Computed values

- InBr, free-standing 2D crystal: revPBE ionization potential 5.11 eV
- ordered Ga<sub>2</sub>Se<sub>0.5</sub>S<sub>2.5</sub>, free-standing 2D crystal: DFT (PBE) ionization potential 5.89 eV
- NaSbBr4, sheet: DFT (PBEsol) ionization potential 6.69 eV
- PtSnS<sub>2</sub>Se<sub>2</sub>, free-standing 2D crystal: DFT (PBE) ionization potential 5.51 eV
- ZrSSe, free-standing 2D crystal: DFT (r2SCAN) (remark: doubtful) ionization potential 6.20 eV
- Sc4S3Se3, sheet: WC ionization potential 6.50 eV
- SnS, free-standing 2D crystal: DFT (r2SCAN) ionization potential 5.02 eV
- InGaSe2, sheet, -0.75% biaxial strain in its plane: DFT (PBEsol) (remark: doubtful) ionization potential 5.80 eV
- SbAlSe<sub>2</sub>Te, free-standing 2D crystal, in the SbScSe<sub>2</sub>Te lattice: DFT (PBE) (remark: doubtful) ionization potential 5.25 eV
- ordered Cd<sub>0.5</sub>Zn<sub>0.5</sub>Cl<sub>2</sub>, free-standing 2D crystal: PW91 ionization potential 7.99 eV
- Nb<sub>2</sub>InScS<sub>4</sub>Se<sub>4</sub>, free-standing 2D crystal, in-plane ε<sub>xx</sub> = ε<sub>yy</sub> = +4%: rVV10 (remark: doubtful) ionization potential 5.79 eV
- CdBrI, free-standing 2D crystal, in-plane ε<sub>xx</sub> = ε<sub>yy</sub> = +1.6%: DFT (PBEsol) (remark: doubtful) ionization potential 6.59 eV
- ordered Cd<sub>0.5</sub>Zn<sub>0.5</sub>Br<sub>2</sub>, free-standing 2D crystal, in the CdZnCl<sub>4</sub> lattice: DFT (PBE) ionization potential 6.81 eV
- ZrHfS<sub>2</sub>Se<sub>2</sub>, free-standing 2D crystal, in-plane ε<sub>xx</sub> = ε<sub>yy</sub> = -1.5%: PBE0@PBE ionization potential 6.57 eV
- ZrPbBr<sub>6</sub>, free-standing 2D crystal, in-plane ε<sub>xx</sub> = ε<sub>yy</sub> = -1.5%: rSCAN ionization potential 7.27 eV
- ZrSeTe, sheet: PW91 (remark: doubtful) ionization potential 5.72 eV
- GaS, sheet, +1.6% uniaxial strain along a shortest lattice vector, other dimensions held: DFT (PBEsol) ionization potential 6.19 eV
- MoWS<sub>3</sub>Se, free-standing 2D crystal: DFT-LDA (remark: doubtful) ionization potential 5.70 eV
- ordered ZrSe<sub>1.5</sub>S<sub>0.5</sub>, free-standing 2D crystal, in-plane ε<sub>xx</sub> = ε<sub>yy</sub> = -1.5%: DFT (PBEsol) ionization potential 5.51 eV
- GeSe, free-standing 2D crystal, in-plane ε<sub>xx</sub> = ε<sub>yy</sub> = -3%: DFT (PBEsol) (remark: doubtful: the k-points may have missed a band edge, or a crossing of bands) ionization potential 3.80 eV
- BiSbSeTe<sub>2</sub>, free-standing 2D crystal, in-plane ε<sub>xx</sub> = ε<sub>yy</sub> = +1.5%: WC (remark: doubtful) ionization potential 5.15 eV
- SnSSe, sheet: DFT-LDA (remark: doubtful) ionization potential 6.15 eV
- WMoTe4, sheet: DFT (r2SCAN) ionization potential 4.90 eV
- ZnGeI<sub>4</sub>, free-standing 2D crystal: DFT (PBE) ionization potential 5.97 eV